{"formula": "hexagonal ordered SnS0.5Se1.5", "sg": "P-6m2, no. 187", "xc": "PBE", "calculated energy band gap [eV]": 0.00}
{"formula": "AlTiO3", "sg": "P3m1", "case": "at 4.5 GPa", "xc": "PBEsol", "magnetization M [μB per atom]": 0.20}